Calculated properties

binary-encounter-Bethe (BEB) theory on G0W0 levels//ωB97X-D3(BJ) run on gaseous CrI, name: chromium monoiodide (remark: not checked against measurements) finished: total cross section for ionization by electron impact at 10 eV = 0.763 Å², total cross section for ionization by electron impact at 12 eV = 2.27 Å², total cross section for ionization by electron impact at 15 eV = 4.20 Å², total cross section for ionization by electron impact at 20 eV = 6.46 Å², total cross section for ionization by electron impact at 30 eV = 9.03 Å², total cross section for ionization by electron impact at 50 eV = 10.5 Å²
binary-encounter-Bethe (BEB) theory on Hartree-Fock orbitals with an ωB97M-V threshold run on gaseous Ti(MeCp)H3, name: trihydrido(methylcyclopentadienyl)titanium (remark: not checked against measurements) finished: total cross section for ionization by electron impact at 10 eV = 0.103 Å², total cross section for ionization by electron impact at 12 eV = 0.901 Å², total cross section for ionization by electron impact at 15 eV = 2.73 Å², total cross section for ionization by electron impact at 20 eV = 6.48 Å², total cross section for ionization by electron impact at 30 eV = 12.0 Å², total cross section for ionization by electron impact at 50 eV = 16.5 Å²
binary-encounter-Bethe (BEB) theory on G0W0 levels//ωB97X-D3(BJ) run on gaseous furan (remark: not checked against measurements) finished: total cross section for ionization by electron impact at 10 eV = 0.172 Å², total cross section for ionization by electron impact at 12 eV = 0.677 Å², total cross section for ionization by electron impact at 15 eV = 1.57 Å², total cross section for ionization by electron impact at 20 eV = 3.63 Å², total cross section for ionization by electron impact at 30 eV = 6.96 Å², total cross section for ionization by electron impact at 50 eV = 9.86 Å²